First-principles data

[PBEsol+D3] ordered Ge₀.₅Si₂.₅N₄ (Pm, #6), substitutional C on the N site (site 5 of 8), 1 in 16: net spin magnetisation per cell = 1 μ_B, largest local spin magnetic moment μ_spin = 0.220 μ_B